Simulation summary

r2SCAN run on TaW7 (P4/mmm), interstitial O finished: O–host binding energy for a single guest atom = 0.29 eV, volume occupied by a single inserted O atom = 9.5 Å^3, change in total magnetic moment of the cell on adding one O atom = 0.00 Bohr magnetons